Calculated properties

Ta in Im-3m, randomly placed Sb atoms on Ta sites, 12.0 per 100 lattice sites by DFT (PBEsol) → shortest Sb–Sb distance 2.97 Å, shortest Sb–Ta distance 2.74 Å, shortest Ta–Ta distance 2.69 Å